Simulation summary

Calculations on a bilayer of GaSe-type GaInTe2 (Te-Ga-In-Te from the bottom) sliding from AbbA BccB to AbbA CaaC stacking (stacking written from the bottom layer up, anion sites capitalized) with optB86b-vdW (remark: not checked against measurements; sensitive to the choice of valence shells) yield an interlayer binding energy (in AbbA BccB stacking) of 18.59 meV/Å², a sliding barrier (out of AbbA BccB stacking) of 25.53 meV per unit cell, a sliding barrier per area (out of AbbA BccB stacking) of 1.678 meV/Å², a sliding barrier (out of AbbA CaaC stacking) of 20.00 meV per unit cell and a peak interlayer shear stress (out of AbbA BccB stacking) of 342 MPa.